formula & system & functional & remark & isotropic component of the phosphorus-31 hyperfine tensor [MHz] & dipolar ³¹P hyperfine coupling T (A∥ = A$_{iso}$ + 2T) [MHz] \\
\hline
cubic GaP & substitutional sulfur on the phosphorus site next to substitutional sulfur on the phosphorus site, charge +1, spin 1/2, about C2v symmetry, nucleus: P with 4 Ga at 2.35 to 2.36 Å, 9.7 Å from the atom with the most spin, mean of 4 alike & HSE06 hybrid DFT & this charge is never the stable one; the isotropic part lacks core polarization & 7.09 & 0.18 \\